DFT results

Calculations on PbTe₂Zn [P3m1] with HSE06@PBE yield a calculated minimum direct energy gap of 1.492 eV.

With PBE, we obtain for a sheet of WTiMoS6 (+0.5% uniaxial strain in its plane, at right angles to a shortest lattice vector) an electron affinity χ of 5.81 eV.

Calculations on In₃N₄Zr [Pm3̄m] with MACE-MPA-0 (machine-learned potential) yield a bulk modulus B_0 of 158 GPa.

Calculations on As₃BGaSc [P6₃mc] with vdW-DF-C09 yield a density of states N(E) averaged over approximately E_F ± 0.4 eV of 0.460 states/eV per atom.